Simulation summary

Y3Ag3SbS8 in R-3m / DFT-r2SCAN / nearest neighbours (Sb–S): 2.64 Å / nearest neighbours (Y–S): 2.73 Å / nearest neighbours (Ag–S): 2.79 Å
monoclinic LaPt2Ge2 in P21/c / DFT-r2SCAN / elastic constant (C44): 37.4 GPa / elastic constant (C55): 56.7 GPa / elastic constant (C66): 57.6 GPa / elastic constant (C15): 1.8 GPa / elastic constant (C25): 0.4 GPa / elastic constant (C35): 0.1 GPa
tetragonal NiRh6Ir intermetallic in P4/mmm / DFT-r2SCAN / energy of formation: 0.01 eV per atom
Sn2TeS in R-3m / r2SCAN+rVV10 / states at the Fermi level per eV per atom of its element (Sn 5s): 0.001 / states at the Fermi level per eV per atom of its element (Sn 5p): 0.009 / states at the Fermi level per eV per atom of its element (Te 5s): 0.003 / states at the Fermi level per eV per atom of its element (Te 5p): 0.002 / states at the Fermi level per eV per atom of its element (S 3p): 0.002
rhombohedral CsTlBr2 (cesium thallium bromide) in R-3m / DFT-HSE06 / calculated least direct gap: 4.27 eV / calculated band gap with spin-orbit coupling: 3.83 eV / calculated least direct gap with spin-orbit coupling: 4.03 eV
tetragonal ordered Sr0.75Ca0.25F2 in I4/mmm / DFT-r2SCAN / gap slope with pressure: 68.6 meV/GPa / calculated gap slope with log volume: -5.32 eV / calculated least direct gap slope with log volume: -5.34 eV / hydrostatic bulk modulus: 77.7 GPa
tetragonal YCoIn5 intermetallic in P4/mmm / DFT-r2SCAN / states at the Fermi level: 0.32 per eV per atom
MgRuSn in P4/nmm / DFT-r2SCAN / volume: 19.9 Å³ per atom
tetragonal SrCuGaSi2 (strontium copper gallium silicide) in I-4m2 / DFT-r2SCAN / reflectance (450 nm): 55 % / reflectance (550 nm): 54 % / reflectance (633 nm): 46 % / reflectance (650 nm): 46 %
tetragonal PuGa6 intermetallic in P4/nbm / DFT-r2SCAN / plasma frequency: 3.01 eV / rms Fermi velocity: 4.01 ×10⁵ m/s / resistivity times mean free path: 23.8 ×10⁻¹⁶ Ω m² / lowest plasma frequency: 2.08 eV / highest plasma frequency: 3.38 eV / resistivity times mean free path along best axis: 19.6 ×10⁻¹⁶ Ω m²
orthorhombic Ti2PtN (titanium platinum nitride) in Cmcm / DFT-r2SCAN / interband ε2 (0.5 eV): 46 / interband ε2 (0.75 eV): 41 / interband ε2 (1 eV): 33 / interband ε2 (1.25 eV): 31 / interband ε2 (1.5 eV): 35 / interband ε2 (2 eV): 24
monoclinic La3Si2O8F in C2/c / DFT-HSE06 / calculated least direct gap: 6.61 eV / calculated band gap with spin-orbit coupling: 6.60 eV
rhombohedral Y3Fe6Co2Ni intermetallic in R-3m / DFT-r2SCAN / resistivity times mean free path along worst axis: 18.1 ×10⁻¹⁶ Ω m² / spin polarisation of current: 46 %
orthorhombic Mo2OsB2 (molybdenum osmium boride) in Pnnm / DFT-r2SCAN / permittivity at 633 nm (ε1): -2.6 / permittivity at 633 nm (ε2): 30
Nd3NiGaSe7 in P63 / DFT-r2SCAN / distance to the next valence band of its spin: 0.00 eV
monoclinic C19H17ClO in P21 / r2SCAN+rVV10 / nearest neighbours (C–H): 1.08 Å / nearest neighbours (C–C): 1.31 Å / nearest neighbours (C–O): 1.36 Å / nearest neighbours (C–Cl): 1.74 Å